| Compound | Space group | System | Method | Remark | Result |
|---|---|---|---|---|---|
| clean Cu2O(111) slab | - | surface O atom (bonded to Cu, and to C and Al of the adsorbate; 1.1 Å above the adsorbate-free surface's top heavy atom) beside reacted AlMe2Cl (split into CH3AlCl (on Cu and O) and CH3O (with O from the slab, with no bond to the surface)), adsorption density 0.81 nm⁻² | r2SCAN on r2SCAN+rVV10 geometries | another termination may be more stable; the surface is metastable, as it has a lower form; other products may be lower | atoms-in-molecules (AIM) charge on O in the ground state -1.32 e; Bader charge on core-ionised O, counting the hole's positive charge -0.79 e |
| Si(110), with one H on each top Si atom | - | etch step (*Si)(*SiH)2SiH + H2O2(g) → (*Si)(*SiH)SiH(OH) + *SiH(OH) (H2O2 breaking the Si-Si chain bond), 1.25 nm² cell | HSE06-D3(BJ)//r2SCAN+rVV10 | not checked against measurements | energy change on forming the product from the separated reactants -3.93 eV |
| solid Cr(C5H4Me)2 | - | molecular crystal, space group P21/c, Z = 4 in the primitive cell | rev-vdW-DF2 | this method missed its lab check on differences between like compounds; this functional's sublimation energies depend on the pseudopotentials | sublimation enthalpy ΔH_sub at 298 K 88.6 kJ mol⁻¹ |
| hydroxylated monoclinic HfO2(-111), with 2.3 terminal OH and 2.3 bridging OH per nm² | - | band of the antisymmetric C-H stretch of CH2 bonded to C and Ga (mixed with the antisymmetric C-H stretch of CH3 bonded to C; one mode per cell) at the reacting site after the step O-H* + GaEt3 → O-GaEt2* + C2H6, 1.3 nm² cell | DFT-PBEsol | such values missed their lab check in r2SCAN+rVV10; the product may have lower forms | ω_harm 2983 1/cm |
| wurtzite AlN | P6_3mc | silicon–nitrogen complex (Si_Al–N_i), charge -1, spin 1/2, about C1 symmetry, nucleus: Al with 5 N at 1.92 to 2.08 Å, 2.94 Å from the atom with the most spin | DFT-HSE06 | this charge is never the stable one; the isotropic part lacks core polarization | aluminum-27 A-tensor principal value closest to zero 26.2 MHz; aluminum-27 A-tensor principal value ranked second by magnitude 26.3 MHz; ²⁷Al principal hyperfine constant Aii (largest in magnitude) 30.4 MHz |
| AbC BcA-stacked PtSSe/SnS2 heterobilayer with PtSSe on top, ordered S-Pt-Se from the bottom | - | site order bottom to top, uppercase = anion, coherently strained layers | DFT (LDA) | not checked against measurements | E − E(AbC AbC) 20.05 meV per unit cell; distance from the top atomic plane of the lower layer to the bottom atomic plane of the upper layer 2.719 angstrom; potential step ΔV (upper minus lower vacuum) 628.6 mV; interlayer shear frequency ωS in the rigid-layer model 20.2 1/cm; out-of-plane rigid-layer mode frequency 35.8 1/cm |
| V2N | P-31m | interstitial C, most stable site, C taken from CH4 with release of H2 | RPBE on rescaled r2SCAN geometries | not checked against measurements; the lowest interstitial has a host atom off its site, which may take a high barrier to reach; in the undisturbed crystal it would dissolve less, bind to vacancies more strongly and perhaps move faster | solution energy without ZPE correction 1.40 eV; solution energy including r2SCAN zero-point energy 0.88 eV |
| amorphous Ga-Zn oxide (Ga:Zn = 1:2) | - | Zn atom (with a share of the trapped electrons; neighbours O at 1.94, 2.08 and 2.15 Å; nearest metal Zn at 2.46 Å; 4.96 Å from the defect) at interstitial H (charge -1; as a hydroxyl; nearest metals Zn at 2.4 Å, Zn at 2.4 Å, Zn at 2.7 Å, Zn at 2.9 Å and Ga at 3.3 Å) | HSE06 on r2SCAN geometries | such values missed their lab check; a learned potential made the glass; metals trap two of the electrons, and in HSE06 such forms are almost never as stable as charge +1; includes a lasting rearrangement of the glass | ⁶⁷Zn C_Q -25.0 MHz; EFG asymmetry parameter η 0.70 |